Simulation summary

formula & space group & system & method & remark & result & lab value \\
\hline
rhombohedral Au₂PdSn₃ & R-3c & - & DFT-LDA & doubtful: it includes the strain energy of another functional's geometry & enthalpy of formation -0.35 eV atom⁻¹ & - \\
orthorhombic BaO₆PbSn₂ & Amm2 & - & DFT (PBE) & doubtful: it includes the strain energy of another functional's geometry & enthalpy of formation -1.69 eV atom⁻¹ & - \\
rhombohedral CdPbSe₂ & R3m & at a pressure of 4 GPa & DFT (PBEsol) & - & cell length a 4.159 Å; lattice constant c 24.04 Å; density 6.605 g/cm³; mean nearest-neighbour distance 2.639 Å; shortest bond length from Se to its first coordination sphere 2.566 Å; maximum first-shell bond length around selenium 2.810 Å & - \\
rhombohedral calcium nitride bromide & R-3m & - & rev-vdW-DF2 & - & cell volume per atom 20.1 A^3/atom & - \\
monoclinic HfO₆PbSrTi & Pm & at a pressure of 6 GPa & DFT (r2SCAN) & doubtful & electron effective mass m* 1.46 m_0 & - \\
Bi₂GeTe₄ & - & 2D sheet, +0.8% equibiaxial in-plane strain & HSE06@PBE & - & calculated VBM–CBM gap 0.76 eV & - \\
MgO & Fm-3m & +3% biaxial strain in the (111) plane & DFT (PBE) & - & calculated VBM–CBM gap 4.09 eV & unstrained MgO (rock-salt, Fm-3m): band gap 7.8 eV (approximate) \\
SSe₅Sn₃ & - & 2D sheet, -1% equibiaxial in-plane strain & hybrid DFT (HSE06) & doubtful: the step to a band edge, which was taken from another method's bands, may not hold here & CBM depth below vacuum 5.08 eV & - \\
monoclinic CoRuSi₂ & P2₁ & - & DFT (r2SCAN) & - & magnetization M 0.25 μB/atom & - \\
trigonal GaInSb₂ & P3m1 & under uniaxial strain of +2% in the [11-20] direction & DFT (PBEsol) & - & calculated VBM–CBM gap 0.00 eV & unstrained Ga0.5In0.5Sb (alloy, F-43m): band gap 0.43 eV \\
orthorhombic CoNiPt & Imm2 & +1% isotropic strain within the (001) plane & DFT (PBEsol) & - & DOS within ~0.2 eV of E_F 1.023 states/eV per atom; average Fermi velocity 3.053 10⁵ m/s; spin polarization around the Fermi energy -63.90 %; largest atomic spin magnetic moment 1.881 Bohr magnetons & - \\
V4CN3 & P3m1 & - & DFT (r2SCAN) & - & cell length a 3.040 Å; lattice constant c 10.80 Å; density 4.950 g/cm³; mean nearest-neighbour distance 1.884 Å; shortest bond length from N to its first coordination sphere 1.863 Å; maximum first-shell bond length around nitrogen 1.944 Å & - \\
rhombohedral InO₃Sc & R32 & at a pressure of 8 GPa & DFT (PBEsol) & - & cell volume per atom 11.7 A^3/atom & - \\
rhombohedral BiFeO3 & R3c & -2.25% biaxial strain in the (0001) plane, other dimensions held & hybrid DFT (HSE06) & - & calculated VBM–CBM gap 3.32 eV & - \\
trigonal InS₃Zr₂ & P-3m1 & at a pressure of 0.5 GPa & revPBE & - & calculated VBM–CBM gap 0.00 eV & - \\
monoclinic CdMg₂O₆Zn₃ & Cm & -2.25% [001] uniaxial strain, lateral dimensions fixed & DFT (PBEsol) & - & lowest zone-center optical phonon frequency (negative if imaginary) 56.90 cm⁻¹ & - \\
tetragonal AlAs₂Ga₂P & I-4m2 & +3% isotropic strain within the (001) plane & PET-MAD-S 1.6 (machine-learned potential) & - & energy difference ΔE with respect to the unstrained lattice 13.13 meV atom⁻¹; half-trace of the in-plane stress tensor (compression negative) 3.132 GPa & - \\
Cd2Zn2S3Te & Pmmm & on the lattice of Cd2Sn2S3Te & DFT (PBEsol) & - & calculated VBM–CBM gap 0.00 eV & - \\
orthorhombic PPd₃ & Pnma & under uniaxial strain of +0.8% in the [010] direction & PET-OMAD-S (machine-learned potential) & - & energy difference ΔE with respect to the unstrained lattice 0.420 meV atom⁻¹; applied uniaxial stress (σ > 0 for tension) 1.148 GPa & - \\
Pd3In2AlI2 & I-4m2 & - & PBE+D3(BJ) & - & cell volume per atom 22.6 A^3/atom & - \\
tetragonal CrMoN & P4/nmm & - & WC & - & DOS within ~0.2 eV of E_F 0.558 states/eV per atom & - \\
tetragonal AlCuN₂Rb & P-4m2 & - & DFT (PBEsol) & - & DOS within ~0.2 eV of E_F 0.518 states/eV per atom; spin polarization around the Fermi energy 26.79 %; largest atomic spin magnetic moment 0.261 Bohr magnetons & - \\
monoclinic InLu₃N₄ & C2/c & - & DFT (PBEsol) & doubtful & electron effective mass m* 0.29 m_0 & - \\
tetragonal AlInSb₂ & P-4m2 & - & DFT (PBEsol) & without LO-TO splitting & highest phonon wavenumber at q = 0 (without LO–TO splitting) 308 cm⁻¹ & - \\